DFT results

Crystal; Symmetry; Functional; Computed electronic band gap [eV]
InNbO₃; C2/m, monoclinic; G0W0 with spin-orbit coupling; 3.30